Calculated properties

| Compound | Space group | System | measured | Method | Electron affinity [eV] |
|---|---|---|---|---|---|
| beta-silicon nitride(0001) | P63/m | thickness t = 5.9 Å | Si3N4 (amorphous): electron affinity = 2.1 eV | PBE+D3(BJ) | 3.84 |